Relaxed structures from a DFT study of the aqueous half-reaction [Cu(C6H4O2)2]²⁻ + e⁻ ⇌ [Cu(C6H4O2)2]³⁻; ligand, in any protonation state: catecholate

They can include metastable forms and fragments. Learned potentials proposed many of the starting structures.

A dissolved species (12 C, 1 Cu, 8 H and 4 O atoms, charge -3, singlet), relaxed in B3LYP-D4 in a continuum of water:
25
pbc="F F F"
Cu -1.395 0.424 0.734
O -0.226 0.386 -1.269
C -0.266 1.639 -1.687
C 0.335 2.068 -2.891
C 0.283 3.405 -3.322
C -0.38 4.359 -2.547
C -0.99 3.964 -1.342
C -0.951 2.635 -0.891
O -1.535 2.275 0.26
H 0.855 1.318 -3.497
H 0.764 3.692 -4.262
H -0.429 5.404 -2.867
H -1.514 4.702 -0.724
O -2.118 -3.942 2.087
C -0.872 -3.51 2.06
C 0.232 -4.361 2.311
C 1.564 -3.912 2.285
C 1.836 -2.574 2
C 0.765 -1.697 1.746
C -0.576 -2.118 1.765
O -1.6 -1.287 1.533
H 0.016 -5.412 2.533
H 2.378 -4.615 2.487
H 2.865 -2.202 1.975
H 0.96 -0.641 1.522

A dissolved species (12 C, 1 Cu, 8 H and 4 O atoms, charge -3, singlet), relaxed in B3LYP-D4 in a continuum of water:
25
pbc="F F F"
Cu 0.575 1.077 0.091
O -0.721 -0.106 1.755
C -1.833 0.6 1.837
C -2.913 0.234 2.672
C -4.097 0.988 2.756
C -4.232 2.149 1.994
C -3.176 2.546 1.152
C -1.982 1.81 1.049
O -0.995 2.21 0.243
H -2.805 -0.678 3.27
H -4.904 0.66 3.418
H -5.145 2.75 2.045
H -3.268 3.456 0.548
O 0.411 -0.504 -1.726
C 1.634 -0.988 -1.826
C 1.99 -1.983 -2.764
C 3.296 -2.493 -2.871
C 4.297 -2.011 -2.027
C 3.979 -1.02 -1.079
C 2.681 -0.495 -0.95
O 2.406 0.443 -0.04
H 1.202 -2.36 -3.428
H 3.52 -3.263 -3.616
H 5.32 -2.393 -2.095
H 4.756 -0.632 -0.409

A dissolved species (12 C, 1 Cu, 8 H and 4 O atoms, charge -3, singlet), relaxed in B3LYP-D4 in a continuum of water:
25
pbc="F F F"
Cu -0.484 -0.554 0.896
O -1.323 0.974 1.749
C -1.997 1.833 0.98
C -2.612 2.97 1.532
C -3.326 3.894 0.746
C -3.431 3.682 -0.629
C -2.827 2.551 -1.207
C -2.104 1.601 -0.449
O -1.539 0.538 -0.988
H -2.521 3.124 2.613
H -3.789 4.767 1.215
H -3.98 4.387 -1.261
H -2.909 2.382 -2.287
O 0.125 -2.351 0.483
C 1.402 -2.517 0.128
C 1.913 -3.794 -0.163
C 3.253 -3.999 -0.541
C 4.111 -2.902 -0.632
C 3.626 -1.613 -0.346
C 2.288 -1.37 0.037
O 1.831 -0.162 0.309
H 1.228 -4.646 -0.087
H 3.61 -5.009 -0.76
H 5.157 -3.037 -0.924
H 4.299 -0.75 -0.416

A dissolved species (12 C, 1 Cu, 8 H and 4 O atoms, charge -3, singlet), relaxed in B3LYP-D4 in a continuum of water:
25
pbc="F F F"
Cu -0.205 -0.189 -0.004
O -1.691 2.884 -0.515
C -1.628 2.923 0.799
C -1.578 4.144 1.517
C -1.524 4.203 2.919
C -1.514 3.022 3.663
C -1.553 1.79 2.985
C -1.607 1.701 1.584
O -1.675 0.502 0.976
H -1.59 5.072 0.934
H -1.491 5.176 3.42
H -1.474 3.046 4.756
H -1.54 0.852 3.552
O -0.713 -2.241 -0.921
C 0.39 -2.597 -1.556
C 0.509 -3.808 -2.273
C 1.691 -4.171 -2.943
C 2.796 -3.319 -2.911
C 2.711 -2.104 -2.206
C 1.542 -1.72 -1.529
O 1.474 -0.561 -0.863
H -0.36 -4.474 -2.297
H 1.736 -5.12 -3.487
H 3.723 -3.587 -3.427
H 3.571 -1.426 -2.172

A dissolved species with 12 outer waters (12 C, 1 Cu, 32 H and 16 O atoms, charge -3, singlet), relaxed in B3LYP-D4 in a continuum of water:
61
pbc="F F F"
Cu 0.75 0.897 0.147
O 1.108 0.91 -1.823
C 0.471 1.892 -2.478
C 0.596 2.069 -3.865
C -0.08 3.105 -4.528
C -0.893 3.98 -3.803
C -1.03 3.817 -2.415
C -0.363 2.787 -1.732
O -0.48 2.599 -0.412
H 1.235 1.377 -4.422
H 0.033 3.222 -5.61
H -1.424 4.791 -4.31
H -1.665 4.496 -1.837
O -0.377 -1.872 0.674
C 0.676 -2.129 1.459
C 1.126 -3.447 1.673
C 2.232 -3.734 2.485
C 2.923 -2.692 3.107
C 2.501 -1.37 2.904
C 1.4 -1.061 2.089
O 1.01 0.22 1.93
H 0.578 -4.259 1.186
H 2.546 -4.772 2.628
H 3.786 -2.897 3.746
H 3.035 -0.541 3.378
O -2.503 -0.624 1.647
H -2.618 0.232 1.175
H -1.668 -1.04 1.271
O -2.092 3.057 3.012
H -2.488 2.768 2.16
H -1.669 2.226 3.343
O -1.864 -3.875 -0.314
H -1.807 -3.71 -1.279
H -1.267 -3.177 0.086
O 0.155 4.13 1.684
H -0.017 3.635 0.836
H -0.615 3.871 2.239
O 0.412 -1.668 -1.834
H 0.096 -1.73 -0.881
H 0.615 -0.7 -1.955
O -4.154 -2.665 0.722
H -3.422 -3.177 0.306
H -3.678 -1.881 1.085
O 2.127 2.503 2.89
H 1.476 3.12 2.484
H 1.808 1.612 2.596
O -0.994 0.607 3.656
H -0.198 0.533 3.059
H -1.666 0.117 3.132
O 3.603 0.108 -2.417
H 2.69 0.461 -2.238
H 3.523 -0.84 -2.186
O 2.972 -2.574 -1.641
H 3.113 -3.261 -2.309
H 2.015 -2.323 -1.728
O -2.784 1.92 0.544
H -3.488 2.154 -0.079
H -1.911 2.197 0.105
O -1.522 -3.101 -3.043
H -0.784 -2.528 -2.705
H -1.089 -3.769 -3.594

A dissolved species with 12 outer waters (12 C, 1 Cu, 32 H and 16 O atoms, charge -3, singlet), relaxed in B3LYP-D4 in a continuum of water:
61
pbc="F F F"
Cu 0.083 -0.133 -0.186
O -0.936 -0.518 1.627
C -1.831 0.443 1.891
C -2.649 0.407 3.032
C -3.593 1.416 3.288
C -3.724 2.483 2.398
C -2.911 2.539 1.252
C -1.964 1.538 0.974
O -1.204 1.563 -0.125
H -2.54 -0.436 3.721
H -4.219 1.36 4.183
H -4.453 3.276 2.585
H -3.006 3.37 0.546
O 0.233 -1.572 -1.773
C 1.501 -1.659 -2.202
C 1.878 -2.502 -3.26
C 3.212 -2.584 -3.69
C 4.192 -1.816 -3.056
C 3.836 -0.968 -1.996
C 2.507 -0.869 -1.552
O 2.148 -0.065 -0.545
H 1.102 -3.1 -3.748
H 3.477 -3.249 -4.517
H 5.235 -1.872 -3.381
H 4.596 -0.362 -1.492
O -2.759 1.118 -2.238
H -2.129 1.294 -1.482
H -2.386 0.334 -2.704
O 2.951 2.442 -0.405
H 3.312 2.46 0.507
H 2.676 1.483 -0.521
O -0.158 -3.689 3.481
H -0.806 -3.543 2.75
H 0.272 -2.811 3.565
O -0.116 4.461 -2.912
H 0.103 4.169 -1.987
H 0.018 5.42 -2.904
O 0.873 -1.058 3.392
H 0.737 -0.495 4.168
H 0.14 -0.801 2.736
O 0.439 3.61 -0.39
H -0.187 2.836 -0.268
H 1.344 3.213 -0.379
O -0.75 -3.86 -0.971
H -0.35 -2.991 -1.294
H 0.011 -4.421 -0.759
O 3.14 -0.47 1.876
H 2.361 -0.682 2.44
H 2.768 -0.366 0.951
O -1.613 -1.065 -3.537
H -2.188 -1.843 -3.558
H -0.883 -1.298 -2.877
O -4.862 0.601 -0.515
H -4.15 0.727 -1.189
H -4.531 1.106 0.247
O -1.895 -2.987 1.416
H -1.513 -3.325 0.573
H -1.572 -2.042 1.475
O 3.879 2.112 2.261
H 3.252 2.513 2.881
H 3.602 1.157 2.197

A dissolved species with 12 outer waters (12 C, 1 Cu, 34 H and 17 O atoms, charge -3, singlet), relaxed in B3LYP-D4 in a continuum of water:
64
pbc="F F F"
Cu 0.449 0.383 0.57
O 2.324 0.907 0.827
C 3.017 1.118 -0.309
C 4.358 1.524 -0.287
C 5.071 1.738 -1.478
C 4.437 1.54 -2.707
C 3.094 1.132 -2.746
C 2.358 0.917 -1.566
O 1.081 0.533 -1.565
H 4.841 1.671 0.684
H 6.117 2.055 -1.437
H 4.981 1.7 -3.642
H 2.594 0.974 -3.706
O -2.134 -1.707 -1.183
C -2.779 -0.594 -0.813
C -3.905 -0.14 -1.532
C -4.598 1.024 -1.178
C -4.176 1.77 -0.075
C -3.064 1.339 0.661
C -2.357 0.174 0.321
O -1.301 -0.229 1.068
H -4.231 -0.732 -2.393
H -5.465 1.341 -1.765
H -4.704 2.682 0.218
H -2.72 1.912 1.526
O 0.522 -2.095 -1.396
H 0.839 -1.157 -1.487
H -0.456 -1.966 -1.258
O -0.576 0.869 -3.585
H 0.086 0.748 -2.837
H -1.013 -0.006 -3.685
O -2.95 -3.827 0.101
H -2.544 -4.596 -0.326
H -2.652 -3.032 -0.449
O -0.33 3.314 3.061
H 0.634 3.14 2.991
H -0.705 2.427 3.263
O 1.172 -3.174 1.043
H 1.005 -2.783 0.147
H 0.299 -3.081 1.492
O -1.365 -2.684 2.08
H -1.351 -1.769 1.672
H -1.941 -3.202 1.471
O 2.343 2.488 2.89
H 2.426 1.931 2.051
H 3.191 2.94 3.006
O 2.81 -1.32 2.295
H 2.706 -0.521 1.714
H 2.239 -2.003 1.866
O -1.138 0.66 3.609
H -1.229 0.362 2.661
H -0.21 0.423 3.853
O -1.847 -1.638 -3.801
H -1.987 -1.731 -2.807
H -1.154 -2.28 -4.014
O 0.784 1.523 -5.843
H 0.272 1.274 -5.027
H 0.109 1.654 -6.525
O 1.524 0.182 4.27
H 1.861 1.044 3.938
H 1.929 -0.466 3.645
O -2.426 -1.694 4.46
H -2.041 -0.803 4.304
H -2.126 -2.185 3.661
